Calculations on MgSiAsP in I2$_1$2$_1$2$_1$ with r²SCAN+rVV10, for one domain at 0 K yield a size of the longitudinal piezoelectric coefficient d along c of 0.0 pC/N.